crystal, symmetry, functional, result
CuInSb2Se5, Cmc21, HSE06, calculated direct band gap 1.00 eV; calculated Eg^SOC 0.95 eV; calculated lowest direct energy gap with spin–orbit effects 0.95 eV
UK2Br2Cl4, "C2/m, #12", r²SCAN+U, centroid of the occupied Br 4p PDOS (E_VBM = 0) -1.65 eV; 3p orbital population per Cl atom (occupied states) 5.4; centroid of the occupied Cl 3p PDOS (E_VBM = 0) -2.54 eV
VMg3Br8, "R-3m, #166", r²SCAN with spin–orbit coupling, magnetocrystalline anisotropy K 0.010 MJ/m³; magnetic anisotropy energy (MAE) 0.020 meV per magnetic atom
V4ZnAsN2, P-6m2, r2SCAN, electric field gradient (EFG) Vzz at zinc nuclei -8.47 ×10²¹ V/m²; EFG asymmetry (Zn) 0.04; magnitude of CQ(Zn) 25.0 MHz; frequency of the uppermost Zn NQR line 7.50 MHz; electric field gradient (EFG) Vzz at arsenic nuclei -11.1 ×10²¹ V/m²; EFG asymmetry (As) 0.15
KNa2MnCl6, P1, r²SCAN+U+rVV10, NV (300 K) 8.4e+20 per cm³; VB1–VB2 splitting in the spin channel of the VBM 0.40 eV; energy separation between the spin-up and spin-down valence-band maxima 0.45 eV
Bi5Y4Ca, "Immm, #71", r²SCAN+rVV10, total DOS at the Fermi energy calculated with SOC 0.22 per eV per atom
ordered LaIr2As1.5P0.5, "P-4m2, #115", r2SCAN, shear modulus 74.6 GPa; Young's modulus 195 GPa; Poisson coefficient 0.31; mass density 11.8 g/cm3; inverse volume compressibility 167 GPa; universal anisotropy index A^U 0.03
Cu7AgF12, "R-3, #148", r²SCAN+U, 4d orbital population per Ag atom (occupied states) 10; EF-referenced center of mass of the occupied Ag 4d partial DOS -2.95 eV; 3d orbital population per Cu atom (occupied states) 9.5; EF-referenced center of mass of the occupied Cu 3d partial DOS -3.46 eV; 2p orbital population per F atom (occupied states) 5.7; EF-referenced center of mass of the occupied F 2p partial DOS -6.10 eV